| Formula | Symmetry | Case | Theory | Remark | Result |
|---|---|---|---|---|---|
| K4H2ClBr | P2/m | - | PET-OMat-S (machine-learned potential) | - | modulus of rigidity (Hill average) 7.89 GPa; Young's modulus (Voigt–Reuss–Hill average) 19.68 GPa; polycrystalline Poisson's ratio ν (Hill average) 0.247; longitudinal wave velocity of the polycrystalline aggregate 3.491 km/s; polycrystalline shear wave velocity 2.022 km/s; Debye temperature from elastic constants 216.4 K |
| Bi4O7 | P-1 | under biaxial strain of +3% in the (100) plane, other dimensions fixed | DFT-PBEsol | doubtful | mean electronic dielectric constant ε∞ 7.018; orientationally averaged refractive index in the long-wavelength limit 2.649 |
| MgMoTeO6 (magnesium telluromolybdate) | P312 | - | DFT-HSE06 | without LO-TO splitting | highest Γ-point phonon frequency 739 cm-1 |
| SnGeBi2S5 | R3m | - | optB88-vdW | - | ΔEf -0.52 eV per atom |
| Zr2HfN3 | P-6m2 | - | DFT-r2SCAN | - | phonon-limited in-plane resistivity ρab at room temperature 42.66 μΩ cm; phonon-limited resistivity along the c axis at room temperature 10.27 μΩ cm; λep 0.409; electron mean free path (EMFP) at room temperature 7.481 nm |
| C2BrNO | P-1 | - | rVV10 | doubtful | hole effective mass (harmonic mean over directions) 2.542 m0 |
| Ga2Al4N3As3 | Pmm2 | - | revTPSS | doubtful: it includes the strain energy of another functional's geometry | ΔEf -0.52 eV per atom |
| CdGa2SnO6 | P-3m1 | - | rVV10 | - | lowest q = 0 optical phonon frequency ν_opt (minus sign if imaginary) 54.67 cm-1 |
| In3ScSe6 | R3 | - | DFT-PBEsol | without LO-TO splitting | highest Γ-point phonon frequency 229 cm-1 |
| In3Ti | I4/mmm | - | rev-vdW-DF2 | - | N(E) within ~0.2 eV of EF 0.538 states/eV per atom; average Fermi velocity 4.279 10⁵ m/s |
| GeNb3C3Sn | Pmm2 | +1.5% biaxial strain in the (001) plane | DFT-HSE06 | - | N(E) within ~0.2 eV of EF 0.382 states/eV per atom |
| ZnRu3V2 | P4/mmm | -2.4% [001] uniaxial strain | DFT-r2SCAN | - | cell volume per atom 13.2 Å³/atom |
| Rb6Te2SeS | P3 | - | DFT-HSE06 | - | cell volume per atom 42.0 Å³/atom |
| Y3LaC8 | Immm | - | DFT-PBEsol | - | ΔEf -0.18 eV per atom |
| ZnTi2 | P63/mmc | - | DFT-HSE06 | doubtful: a missing or small moment may come from starting with too little spin, or none | ΔEf -0.03 eV per atom |
| NbInNa2O4 | I-42m | - | MACE-MPA-0 (machine-learned potential) | doubtful: it relaxed to a cell whose proportions differ from the given one's by over 8% | ΔEf -2.01 eV per atom |